First-principles data

formula	symmetry	case	theory	result
triclinic Cu<sub>8</sub>GaAl<sub>2</sub>	P-1, no. 2	-	r²SCAN	density of states N(E) averaged over approximately E<sub>F</sub> ± 0.4 eV 0.254 states/eV per atom
trigonal ZrMo<sub>3</sub>S<sub>5</sub>Te<sub>3</sub>	P3m1, no. 156	Se dopant on a S site (site 4 of 5), substitution level 1/20	HSE06+D3(BJ)	density of states N(E) averaged over approximately E<sub>F</sub> ± 0.4 eV 0.141 states/eV per atom; near-E<sub>F</sub> spin polarization 20.25 %; net spin magnetic moment per cell 3.508 μB; maximum site-projected spin moment 0.357 μB
rhombohedral LaIrNi<sub>2</sub>	R3m, no. 160	Fe dopant on an Ir site, substitution level 1/8	r²SCAN	density of states N(E) averaged over approximately E<sub>F</sub> ± 0.4 eV 0.725 states/eV per atom; near-E<sub>F</sub> spin polarization -3.24 %; net spin magnetic moment per cell 3.587 μB; maximum site-projected spin moment 2.882 μB
BaMg4Ge3	P4/mmm	neutral Ba interstitial, 32-atom cell	LDA	density of states N(E) averaged over approximately E<sub>F</sub> ± 0.4 eV 0.212 states/eV per atom